According to HISS, substitutional gallium on the zinc site in tetragonal ZnMn2Te4 (I41/amd) (1 in every 4 substituted) has a net μ_spin per cell of 33 Bohr magnetons and a maximum spin magnetic moment on a single atom of 4.527 Bohr magnetons. According to r2SCAN+D3(BJ)-ATM, Ge substituting for O (2-fold site) in palmierite-type Ba3Nb2O8 (R-3m) (1 in 32) has a net μ_spin per cell of 2 Bohr magnetons and a maximum spin magnetic moment on a single atom of 0.622 Bohr magnetons. At the rVV10 level, a neutral native hydrogen interstitial in tetragonal phosphonium bromide (P4/nmm) (48-site supercell) shows a net μ_spin per cell of 1 Bohr magnetons. At the PBEsol level, N substituting for O (site 2 of 4) in LaPO4 (P21/c) (1 in 16) shows a net μ_spin per cell of 1 Bohr magnetons and a maximum spin magnetic moment on a single atom of 0.498 Bohr magnetons.